LDA run on CdPd5As (P4/mmm, no. 123) finished: density of states within about 0.4 eV of the Fermi level = 0.364 states/eV per atom
PW91 run on ZnAgLi6 (R-3m, no. 166) finished: density of states within about 0.4 eV of the Fermi level = 0.417 states/eV per atom